First-principles data

Formula	System	Theory	Remark	Result
bare germanium (001) wafer surface, 2×1 reconstructed	reaction Si(SiH3)4(g) → Si(SiH3)3* + SiH3* (dissociative adsorption; the two halves go to facing atoms of two dimer rows) at whichever two nearby dimer atoms give the lowest path (bare Ge and bare Ge), cell cross-section 2.56 nm² parallel to the surface	r²SCAN+rVV10	this method missed its lab check on barriers	forward reaction barrier from the adsorbed state 0.77 eV; apparent activation energy (TS relative to the separated reactants) -0.19 eV; E$_a$,rev 1.85 eV; max(E$_j$ − E$_i$) over all states i and later states j of the reaction path 0.77 eV
β-Si3N4(0001) with 6.0 NH2 and 6.0 NH per nm²	reaction N-SiH2(NEt2)* + NH2 → N-SiH(NH2)(NEt2)* + H (ligand's substitution by a radical; following N-H* + SiH2(NEt2)2 → N-SiH2(NEt2)* + HNEt2; the grafted Si is bonded to one NH of the surface), 1.50 nm² cell	HSE06-D3(BJ)//r²SCAN+rVV10 with a CCSD(T) cluster correction	not checked against measurements; a barrierless path may exist; a higher saddle may lie on the way; a lower path may exist; an electron probably moves on adsorption; the surface has already gained unpaired spins	forward reaction barrier from the adsorbed state 0.59 eV
α-cristobalite SiO2(101) with 4.9 single silanols per nm²	etch step (*O)2SiCl2 + HCl(g) → (*O)SiCl3 + *OH (HCl breaking the Si-O back bond; once the site has reacted with 1 HCl), 1.63 nm² cell	RPBE//r²SCAN+rVV10	r2SCAN+rVV10 missed its lab check on barriers	ΔE‡ relative to the adsorbed reactants 1.85 eV; E(TS) − E(separated reactants) 1.75 eV; E$_a$,rev 0.66 eV